[r2SCAN+D3(BJ)] hexagonal SnGe2C (P-6m2), neutral C-site vacancy (V_C), 32-atom supercell, referenced to the pure elements (remark: doubtful: it includes the strain energy of another functional's geometry): formation energy E_f = -0.5 eV